Computed values

ωB97X-D3(BJ) run on gaseous InClI2⁺, doublet, cation of: chlorodiiodoindium finished: In–Cl distance = 2.229 Å, In–I distance (center to ligand) = 2.636 Å, smallest ∠(Cl–In–I) = 141 degrees, widest angle at indium between In–Cl and In–I bonds = 142 degrees, ∠I–In–I = 77 degrees
ωB97X-D3(BJ) run on gaseous InCl2(NMe2), name: dichloro(dimethylamido)indium finished: In–Cl distance (center to ligand) = 2.300 Å, In–N distance = 1.975 Å, ∠Cl–In–Cl = 119 degrees, smallest ∠(Cl–In–N) = 120 degrees, widest angle at indium between In–Cl and In–N bonds = 121 degrees
PBE0-D3(BJ) run on gaseous InCl2(NSi2H6), NSi2H6: disilylamido finished: r(In-Cl) between the central atom and the ligand = 2.308 Å, r(In-N) between the central atom and the ligand = 2.016 Å, intrinsic atomic orbital partial charge on the central indium = 1.06 e, net atomic charge of the central indium atom by Bader partitioning = 1.63 e
ωB97X-D3(BJ) run on gaseous InCl(PH3)⁻, doublet, anion of: chloro(phosphine)indium finished: In–Cl distance = 2.627 Å, In–P distance = 3.210 Å, Cl-In-P bond angle = 66 degrees
ωB97X-D3(BJ) run on gaseous InCl(NMe2), name: chloro(dimethylamido)indium finished: In–Cl distance = 2.443 Å, In–N distance = 2.712 Å, Cl-In-N bond angle = 85 degrees
ωB97X-D3(BJ) run on gaseous InCl(NEtMe)⁺, singlet, rearranged, cation of: chloro(ethylmethylamido)indium (remark: the ion is at best metastable) finished: In–Cl distance = 3.001 Å, In–N distance = 2.543 Å
ωB97X-D3(BJ) run on gaseous InCl2(OH2)⁺, singlet, cation of: aquadichloroindium finished: In–Cl distance (center to ligand) = 2.223 Å, In–O distance = 2.204 Å, ∠Cl–In–Cl = 159 degrees, Cl-In-O bond angle = 101 degrees
ωB97X-D3(BJ) run on gaseous InClBr⁻, singlet, anion of: bromochloroindium finished: In–Cl distance = 2.529 Å, In–Br distance = 2.687 Å, Br-In-Cl bond angle = 98 degrees
ωB97X-D3(BJ) run on gas-phase reaction In(CH3)3 + HCl → In(CH3)2Cl + CH4 finished: new In–Cl bond length in the first product = 2.36 Å, MBO of the newly formed In–Cl bond in product 1 = 0.92, first product's Hirshfeld charge on indium = 0.62 e, length of the new hydrogen–carbon bond in the second reaction product = 1.10 Å, MBO(H–C) for the new bond in the second product = 1.00
ωB97X-D3(BJ) run on gaseous InCl(PH3), name: chloro(phosphine)indium finished: In–Cl distance = 2.441 Å, In–P distance = 3.241 Å, Cl-In-P bond angle = 71 degrees
ωB97X-D3(BJ) run on gaseous InCl(NH2)2⁻, doublet, anion of: diamidochloroindium finished: In–Cl distance = 2.507 Å, In–N distance (center to ligand) = 2.121 Å, smallest ∠(Cl–In–N) = 101 degrees, widest angle at indium between In–Cl and In–N bonds = 108 degrees, ∠N–In–N = 107 degrees
PBE0-D3(BJ) run on gaseous InCl(NMe2)2 (remark: a structure keeps a stray imaginary mode) finished: r(In-Cl) between the central atom and the ligand = 2.338 Å, r(In-N) between the central atom and the ligand = 1.996 Å, intrinsic atomic orbital partial charge on the central indium = 1.04 e, net atomic charge of the central indium atom by Bader partitioning = 1.61 e